Calculated properties

When a surface Si atom (bonded to H and 2 Si; 0.1 Å above the adsorbate-free surface's top heavy atom) beside adsorbed atomic H on Si(100)-(2×1), with one H on each dimer atom (coverage 0.85 per nm²) is calculated with r2SCAN ΔSCF on r2SCAN+rVV10 geometries (remark: its lab check passed, but had no case like this; a bond of the surface opens), the Si 2p3/2 BE shift from the substrate line (initial-state part only) is 0.05 eV. We ran binary-encounter-Bethe (BEB) theory on G0W0 levels//ωB97X-D3(BJ) on gaseous Al(CF3)2 (name: bis(trifluoromethyl)aluminium) (remark: not checked against measurements) and found that its total cross section for ionization by electron impact at 70 eV is 12.1 Å², its total cross section for ionization by electron impact at 100 eV is 12.8 Å², its total cross section for ionization by electron impact at 200 eV is 11.5 Å², its total cross section for ionization by electron impact at 500 eV is 7.53 Å² and its total cross section for ionization by electron impact at 1000 eV is 4.77 Å². We ran PBEsol on r2SCAN geometries on a Rh-on-C substitution (RhC) in titanium monocarbide (TiC) (Fm-3m) (remark: not checked against measurements) and found that its Rh impurity formation energy, referenced to bulk Rh and diamond is 5.07 eV. When the Ge-Ge bond oxidation of GeH(GeH3)(OH)-GeH3 (germanium cluster model) by H2O2 with HCl in aqueous solution (3 more explicit waters, c(etchant) = 1 mol/L, etchant preassembled, oxidation in multiple steps) is calculated with PBE0-D3(BJ)/SMD//B3LYP-D4 (remark: this method missed its lab check; ωB97M-V's barriers for Ge and SiGe are far above those from measured etch rates), the Δ‡G at 25 °C (greatest increase from the reactants or any preceding local minimum) is 114.0 kJ/mol and the log10 of the Eyring rate constant per bond (s⁻¹) at 25 °C and 1 M preassociated etchant is -7.2. When interstitial He in TiAl (P4/mmm) (most stable site, He taken from He gas) is calculated with PBEsol on rescaled r2SCAN geometries (remark: not checked against measurements; run without spin, though r2SCAN would give the crystal moments), the dissolution energy neglecting zero-point vibrations is 3.29 eV and the solution energy with zero-point vibrational energy (ZPVE) evaluated at the r2SCAN level is 3.40 eV. We ran PW6B95-D3(BJ)//ωB97X-D3(BJ) on the reactant complex of the gas-phase oxidative addition Rh(EtCp)(CO) + HF → RhH(EtCp)F(CO) (singlet) (remark: not checked against measurements) and found that its relative enthalpy at 298 K (vs. separated reactants) is -28.2 kJ/mol. When cobalt disilicide (CoSi2) (Fm-3m) (cubic fluorite, shear plane (110), shear direction [1-10], all other σij = 0) is calculated with r²SCAN (remark: past the first instability in r2SCAN), the strain energy at 42% shear strain is 378.1 meV per atom, the strain energy at 45.5% shear strain is 449.7 meV per atom, the strain energy at 49% shear strain is 527.8 meV per atom, the strain energy at 50.5% shear strain is 561.2 meV per atom, the strain energy at 52.5% shear strain is 604.8 meV per atom and the strain energy at 56% shear strain is 682.9 meV per atom. When the bound Cl–vacancy pair, with the vacancy on the N site, in tantalum mononitride (TaN) (P-6m2) (Cl neighboring 6 Ta and 8 N, vacancy creation included, reference states: Cl2(g) for added Cl, elemental nitrogen for removed N) is calculated with r2SCAN+rVV10 on rescaled r2SCAN geometries (remark: not checked against measurements), the dissolution energy neglecting zero-point vibrations is 5.67 eV and the solution energy with zero-point vibrational energy (ZPVE) evaluated at the r2SCAN level is 5.73 eV. We ran LAK with a full core hole on r2SCAN geometries on an O atom (neighbours Zn at 1.87 Å (which has 4 O), Ga at 1.87 Å (3 O), Zn at 1.91 Å (4 O); 2.42 Å from the defect) at an O vacancy (charge 0; the missing O was bonded to 1 Ga and 3 Zn; nearest metals Ga at 1.5 Å, Zn at 1.6 Å, Zn at 2.7 Å, Zn at 2.8 Å and Zn at 3.1 Å) in a-Ga-Zn-O (cation ratio Ga:Zn = 1:5) (1 eV broadening, energies calibrated against the measured ZnO peak) (remark: not checked against measurements; a learned potential made the glass) and found that its σ_peak (O K-edge absorption, 1st of 2 peaks) is 0.94 Mb and its absolute height of the 2nd of 2 peaks in the oxygen K-edge absorption spectrum is 0.55 Mb. When the reaction Hf* + F* + CH3OH(g) → Hf(OCH3)* + HF(g) at the added Hf atom (originally bonded to 6 F) on HfF4(100) plus one HfF4 unit (1.52 nm² surface cell) is calculated with RPBE//r2SCAN+rVV10 (remark: not checked against measurements), the energy change on ligand uptake is 0.85 eV. When Ca on Al's site next to Li on Al's site in wurtzite AlN (P63mc) (charge 0, spin 1/2, about C1 symmetry, nucleus: N with 4 Al at 1.86 to 1.90 Å, 2.84 Å from the atom with the most spin) is calculated with PBEsol on HSE06 geometries, the isotropic ¹⁴N hfcc is 4.94 MHz, the dipolar hyperfine coupling T of ¹⁴N (A∥ = A_iso + 2T) is 1.66 MHz, the ¹⁴N NQCC is 0.15 MHz and the net spin within the atom's Voronoi cell is 0.032 electrons. We ran HSE on the Si_C defect near the SiO2/4H-SiC interface, polar-face model 3 (4H-SiC(0001)/SiO2, Si face, interface 1, 6.4 Å inside the SiC, site coordination 4 Si) (remark: one site in one model) and found that its net spin moment, q = +1 is 1 μB, its distance from the Si atom to its nearest bonded neighbour, Si, charge state +1 is 2.172 Å, its partial charge of the silicon atom from intrinsic atomic orbitals, charge state +1 is -0.13 e and its Hirshfeld spin moment of the Si atom carrying the most spin, charge state +1 is 0.23 μB. We ran PBEsol on r2SCAN geometries on Y diffusion via vacancies in ruthenium monosilicide (RuSi) (Pm-3m) (Si-site substitutional–vacancy pair, vacancy also on the Si site) (remark: not checked against measurements; activation energies built on it missed their lab check) and found that its migration barrier in all three dimensions is 2.55 eV and its energy of the highest solute–vacancy exchange transition state above the lowest-energy solute–vacancy pair is 2.55 eV. We ran HSE06 ΔSCF on an added F atom (bonded to 1 Al at 1.81 Å and 1 Ga at 1.91 Å with an angle of 120°; 0.9 Å into the amorphous Al2O3 from the interface) at an O vacancy with added F (charge +1; 0.9 Å into the amorphous Al2O3 from the interface) in a stack of non-crystalline Al2O3 layer over a non-crystalline InGaZnO4 underlayer (remark: atoms' shifts narrowly missed their lab check; one small model of the interface; includes a wider rearrangement of the stack; atoms move off their sites) and found that its core-level F 1s binding energy (on a scale that puts the mean O 1s line of the amorphous Al2O3 at 531 eV, calibrated to one measured line of each element) is 686.63 eV. When a bilayer of GaSe-type GaInS2 (S-In-Ga-S from the bottom) on HfSe2 in AbC CbbC stacking (sites lettered from the bottom, anions in capitals, strained to a common lattice) is calculated with HSE06-D3(BJ) on r2SCAN+rVV10 geometries (remark: not checked against measurements), the electrostatic potential jump from the vacuum below to the vacuum above is 445.0 mV. We ran r²SCAN on Y solute in nickel monoaluminide (NiAl) (Pm-3m) (chemical-potential range limited by precipitation of the pure elements or by vacancies forming spontaneously, without other compounds as competing phases) (remark: this method missed its lab check) and found that its equilibrium Ea for Al-vacancy-assisted diffusion from the ground-state site, Ni-rich is 2.58 eV and its activation energy for Al-vacancy-mediated diffusion at equilibrium under Al-rich conditions, referenced to the most stable site is 3.64 eV. When an O atom (neighbours Zn at 1.88 Å (which has 3 O), Zn at 1.90 Å (4 O), Zn at 1.92 Å (4 O); 3.35 Å from the defect) at an O vacancy (charge 0; the missing O was bonded to 4 Zn; nearest metals Zn at 1.6 Å, Zn at 1.7 Å, Zn at 1.8 Å, Zn at 2.0 Å and Zn at 3.4 Å) in a-In-Zn-O (cation ratio In:Zn = 1:5) is calculated with LAK with a full core hole on r2SCAN geometries (remark: such values missed their lab check; a learned potential made the glass), the oxygen K-edge absorption threshold shift ΔE relative to the same atom in the absence of the defect is -0.49 eV and the O K-edge absorption centroid shift relative to the same atom without the defect is -0.21 eV. When a defect pair of an O vacancy and a W-on-Hf substitution (VO–WHf) in monoclinic hafnia (oxygen site having 3 hafnium neighbours, mean distance 2.08 Å, excess of spin-up over spin-down worth 2 μB at charge 0 and 3 μB at charge -1, charge 0 relaxed to a metastable form) is calculated with HISS (remark: such values missed their lab check), the vertical emission energy for radiative electron capture at charge state 0 is 0.52 eV and the vertical photoionisation energy for electron release from charge state -1 is 2.70 eV. When a defect pair of a Ga vacancy and an O-on-P substitution (VGa–OP) in zinc blende gallium(III) phosphide (charge -2, C3v symmetry, local vibrational mode: the 2nd highest of 2, in a phonon gap) is calculated with r²SCAN (remark: the cell may be too small), the fractional contribution of the defect's oxygen atom to the kinetic energy of the mode is 0.59, the mode KE fraction on one Ga at 2.00 Å from defect O (max. of 3 values) is 0.04, the fraction of the mode's kinetic energy on a Ga atom 2.00 Å from the defect's O atom (2nd largest fraction among 3 such atoms) is 0.04, the 3rd largest fractional contribution to the mode kinetic energy among the 3 Ga neighbors 2.00 Å away from the O of the defect is 0.04 and the displacement angle θ relative to ⟨111⟩ (defect O) is 0 deg. When the recoil ejection of MoCl2 from the surface of monolayer of MoS2, then modified (S replaced by Cl: 2.9 per nm²) (kick along the outward normal to the group MoCl2 as a whole with ligands that it shared with its neighbours, which has 4 Mo-S and 4 Cl-Mo bonds to the surface and whose Mo lies 1.90 Å below the highest atom, 1.40 nm² cell at 0 K, one trajectory after a recoil of 13.12 eV) is calculated with r2SCAN molecular dynamics, the upward displacement of the MoCl2 after 159.54 fs is 3.55 Å, the upward displacement of the MoCl2 after 199.58 fs is 4.04 Å, the upward displacement of the MoCl2 after 242.05 fs is 4.50 Å and the upward displacement of the MoCl2 after 297.26 fs is 5.03 Å. We ran HSE on a Hg-on-Si substitution (HgSi) in α-quartz silicon dioxide (charge -1, spin 1/2, about C2 symmetry, nucleus: O with 1 Si at 1.59 Å and 1 Hg at 1.98 Å, 1.98 Å from the atom with the most spin, mean of 2 alike) and found that its principal component of A(¹⁷O) with the smallest absolute value is 8.42 MHz, its oxygen-17 hyperfine interaction tensor eigenvalue with the middle absolute value is 9.13 MHz, its ¹⁷O HFC principal value Aii (greatest in magnitude) is -58.0 MHz and its core-polarisation term of the isotropic ¹⁷O HFCC is 18.0 MHz. We ran HSE06-D3(BJ)//r2SCAN+rVV10 on the reaction SnH3* + H* → SnH2* + H2(g) (elimination from an adsorbed fragment; the group's H leaves with the other site's H) at the two atoms of one dimer (Ge-SnH3 and Ge-H) on otherwise H-covered Si(001)-2×1 (2.36 nm² cell) (remark: not checked against measurements; the path ends above the lowest product, and the step's own rise may be far lower; the path's product lies well above the lowest) and found that its overall energy barrier including desorption (largest rise from any state to a subsequent one) is 1.78 eV. We ran HSE06 on r2SCAN geometries on SiGe (F-43m) with Mn on 3.12% of the Si sites (7.3×10²⁰ cm⁻³) (ordered alloy, periodic array of neutral dopants, at the undoped r2SCAN lattice, no spin-orbit coupling) (remark: not checked against measurements) and found that its Ω_cell × rms electron–dopant matrix element Mkk′ for k and k′ 0.57 Å⁻¹ apart at 0.04 eV from the band edge is 28 eV Å³. We ran HSE06 on r2SCAN geometries on an O atom (bonded to 2 In and 1 Ga; 2.50 Å from the defect) at an O vacancy holding one H (charge -1; as H on metal; the missing O was bonded to 2 In and 2 Zn; nearest metals In at 1.7 Å, Zn at 1.9 Å, In at 2.1 Å, Zn at 2.4 Å and Ga at 3.4 Å) in InGaZnO4 quenched into the amorphous state at 3 K ps⁻¹ (remark: such values missed their lab check; a learned potential made the glass; it may ionize in a larger cell; metals trap two of the electrons, and in HSE06 such forms are almost never as stable as charge +1) and found that its ¹⁷O quadrupolar coupling constant C_Q is 5.66 MHz. When a defect pair of a Hf-on-Al substitution and a F-on-O substitution (HfAl–FO) in corundum (aluminum oxide) (charge -2, atom: F with 2 Al at 1.82 to 1.93 Å, 5 O at 2.16 to 2.36 Å and 1 Hf at 2.18 Å, part of the defect) is calculated with r2SCAN ΔSCF (remark: such values missed their lab check, which had only other elements), the F 1s XPS chemical shift vs. F on the O site (q = +1) is -4.34 eV, the initial-state term of ΔEB(F 1s) (reference: F on the O site, defect charge +1) is -4.14 eV and the final-state contribution to the F 1s core-level shift relative to F on the O site in charge state +1 is -0.20 eV. When a single Se atom on suspended graphene containing a 21.8° pentagon-heptagon tilt grain boundary is calculated with transition-state theory on RPBE-D3(0) on r2SCAN+rVV10 geometries (remark: not checked against measurements; bonds of the sheet break open; the atom probably desorbs more easily than it passes; rough, by a factor of ten or more; no tunnelling), the log₁₀ of the rate in s⁻¹ of crossing the membrane's permeation barrier from the landing site (T = 25 °C) is -95.1 and the log₁₀ of the rate in s⁻¹ of crossing the membrane's permeation barrier from the landing site (T = 400 °C) is -35.6. When grain-boundary diffusion of Mn along the Σ11 (332)[1-10] symmetric tilt boundary of fcc Cu is calculated with GGA-PBEsol (remark: the same calculation in r2SCAN missed its lab check), the substitutional Mn energy relative to the most stable Mn site there is 0.00 eV, the energy difference between the substitutional Mn–vacancy pair on Cu sites and the most stable state of Mn there is 0.39 eV and the energy of the Mn interstitial/interstitialcy relative to the lowest-energy Mn configuration there is 0.80 eV. When the aqueous cleavage of the Si-O bond of Si(OH)2-O in the ring Si(OH)2O(SiH2O)2 (a cluster model of strained SiO2) by F⁻ with NH4⁺ (explicit solvation by 3 extra waters, 1 molar etchant in preassociated form, associative channel) is calculated with ωB97M-V/C-PCM//B3LYP-D4 (remark: this method missed its lab check), the relative Gibbs energy of the pre-reactive complex (25 °C, separated reactants as zero) is 11.7 kJ/mol, the Gibbs free energy change at 25 °C from the separated reactants to transition state 1 (Si-F bond-forming step) is 34.0 kJ/mol, the Gibbs energy of the addition intermediate at 25 °C measured from the isolated reactants is 16.4 kJ/mol, the G(TS2) − G(separated reactants) for the Si–O bond-breaking step at 25 °C is 41.2 kJ/mol and the relative free energy of the product complex (PC) at 25 °C, with the sum of the isolated reactants set to zero is 8.7 kJ/mol. When Ni diffusion via vacancies in IrAl (Pm-3m) (Al-site substitutional–vacancy pair, vacancy also on the Al site) is calculated with PBEsol on r2SCAN geometries (remark: not checked against measurements; activation energies built on it missed their lab check), the migration barrier in all three dimensions is 2.85 eV and the energy of the highest solute–vacancy exchange transition state above the lowest-energy solute–vacancy pair is 2.85 eV. We ran HSE06 on r2SCAN geometries on an O atom (bonded to 3 Ga; 1.53 Å from the defect) at interstitial H (charge -1; as a hydroxyl; nearest metals Ga at 2.4 Å, Ga at 2.4 Å, Ga at 2.6 Å, Ga at 2.6 Å and Ga at 2.6 Å) in Ga2O3 with an amorphous structure (remark: such values missed their lab check; a learned potential made the glass; metals trap two of the electrons; includes a lasting rearrangement of the glass) and found that its ¹⁷O quadrupolar coupling constant C_Q is 4.02 MHz. We ran harmonic transition-state theory on RPBE//rev-vdW-DF2 on HCHO* → CH2* + O* on Ir(111) already carrying 2.9 × 10¹⁴ PF3/cm² (surface cell area 1.03 nm²) (remark: any barrier to entering the layer is left out) and found that its log10 of the reactive uptake coefficient at 300 °C, excluding site blocking by the layer is -12.0. When BeO (P63mc) (wurtzite structure, in shear on (0001) along [2-1-10], other stresses relaxed) is calculated with r²SCAN, the smallest beryllium–oxygen separation at maximum stress between atoms that were neighbours at zero strain is 1.59 Å and the longest Be-O distance at maximum stress among pairs that are neighbours in the undeformed lattice is 1.77 Å.